Calculated properties

Calculations on tetragonal Na2AuH5 [I4mm] with DFT-PBEsol yield a computed bandgap energy of 0.8 eV. Calculations on SnPbGe2CSi3 [Pm] with DFT-PBEsol (remark: doubtful) yield a DOS near EF (about ±0.4 eV) of 0.305 states/eV per atom. Calculations on MgSc2Te4 [R-3m] with rVV10 (remark: without LO-TO splitting) yield a maximum zone-center phonon frequency (no LO-TO splitting) of 252 cm⁻¹. Calculations on tetragonal TiMoCN [P4mm] with MACE-MPA-0 (machine-learned potential) yield a lowest ω_opt(Γ) (< 0 if imaginary) of 92.35 cm⁻¹. With HSE12s, we obtain for tetragonal MgZr2Cu [P4mm] a DOS near EF (about ±0.2 eV) of 0.370 states/eV per atom and a mean Fermi speed of 4.996 10⁵ m/s. Calculations on triclinic AgSeO3 [P-1] with r2SCAN+D3(BJ) (remark: doubtful: it relaxed to a cell whose proportions differ from the given one's by over 8%) yield a GH of 9.74 GPa, an E_VRH of 26.14 GPa and a Poisson's ratio νH in the Hill approximation of 0.342. With DFT-PBEsol, we obtain for Y2Pt2Te [P-6m2] a heat of formation of -1.1 eV per atom. Calculations on tetragonal Co2PtNiAl2 [P4mm] with vdW-DF2 yield a cell volume per atom of 13 Å³ per atom. Calculations on chalcopyrite ZnSiN2 with DFT (r2SCAN) yield a lowest ω_opt(Γ) (< 0 if imaginary) of 185.1 cm⁻¹, a relative permittivity εr (electronic contribution, averaged over directions) of 4.851, a long-wavelength index of refraction (isotropic average) of 2.203 and a linear birefringence (e-ray index minus o-ray index) of -0.032. Experimentally, ZnSiN2 (Pna21) has a refractive index of 2.205 (film, at 676.4 nm, along c, TE max guided mode, assumed to be n_z). Calculations on tetragonal Ag2CuSiTe4 [I-42m] (+3% uniaxial strain along [001]) with DFT-PBEsol yield a DOS near EF (about ±0.2 eV) of 0.427 states/eV per atom, an E_strain of 2.462 meV/atom and a uniaxial stress σ (positive in tension) of 1.042 GPa. With SCAN+rVV10, we obtain for monoclinic Ba3Cd2Sb4 [C2/m] a computed bandgap energy of 0.0 eV. Calculations on tetragonal AgYS2 [I41/amd] with hybrid DFT (HSE06) yield a computed bandgap energy of 1.7 eV. Calculations on TiHfCAs [P63mc] with HSE12+SOC yield a DOS near EF (about ±0.2 eV) of 0.420 states/eV per atom. Calculations on BaLaCu4 [P6/mmm] with hybrid DFT (HSE06) yield a cell volume per atom of 23 Å³ per atom. Calculations on tetragonal LuAu4 [I4/mmm] (on the lattice of LaAu4) with hybrid DFT (HSE06) yield a computed bandgap energy of 0.0 eV. With DFT (LDA), we obtain for SrAg2GaIn [Imm2] a computed bandgap energy of 0.0 eV. With DFT-PBEsol, we obtain for trigonal Hf3ZrAl2 [P-3m1] (on the lattice of Hf3NbAl2) an ab-plane electron-phonon resistivity at 300 K of 51.95 μΩ-cm, a phonon-limited resistivity along the c axis at 300 K of 34.44 μΩ-cm, an e-ph coupling constant of 0.666 and a mean free path le of conduction electrons at 300 K of 2.798 nm. With r2SCAN+rVV10, we obtain for trigonal Hf2Pt2Se7Te [P3m1] (at 4 GPa) a lowest ω_opt(Γ) (< 0 if imaginary) of 25.65 cm⁻¹. Calculations on Hf2CuIn [P4/mmm] with DFT (LDA) yield a heat of formation of -0.2 eV per atom. With MACE-MPA-0 (machine-learned potential), we obtain for tetragonal Mg2Ta2Ti [I4/mmm] a cell volume per atom of 19 Å³ per atom. Calculations on Mg2NF [I41/amd] (+1% biaxial strain in the (110) plane) with HSE06@PBE yield a computed bandgap energy of 3.4 eV. Calculations on tetragonal In3Ga2Sb5 [I-4m2] with AK13 (remark: doubtful: the gap is so narrow that the bands may be inverted) yield a reciprocal of the direction-averaged inverse hole effective mass of 0.054 m_0. With DFT (r2SCAN), we obtain for cubic MgIrAgIn [F-43m] a lattice parameter a of 6.483 Å, a density ρ of 10.71 g/cm3 and an average nearest-neighbor distance of 2.807 Å. Calculations on monoclinic Zn3Cd2S2Te3 [Cm] with DFT (r2SCAN) yield a heat of formation of -0.7 eV per atom.